Simulation summary

compound	symmetry	functional	magnetic moment per atom [μ_B/atom]
La8CoRh2Pt	#10	r2SCAN meta-GGA	0.01
Ba2HfVO6	#139	r2SCAN+U	0.00
RbNiRuCl6	#149	r2SCAN+U+rVV10	0.00
EuNiPH	P4/nmm	r2SCAN meta-GGA	0.00
MnNi14Ir	#38	r2SCAN meta-GGA	0.88
Zr12Co5Bi	Immm	r2SCAN meta-GGA	0.22
Mg2FeCuGa4	#38	r2SCAN meta-GGA	0.00
La6MgGe2	Immm	r2SCAN meta-GGA	0.11
BaGdAgSeS2	#63	r2SCAN+rVV10	0.00
LiCa2PaTe4	P2/m	r2SCAN+rVV10	0.00
RbCu2HgCl6	#2	r2SCAN+U+rVV10	0.00
Ba3Mg2	#123	r2SCAN meta-GGA	0.03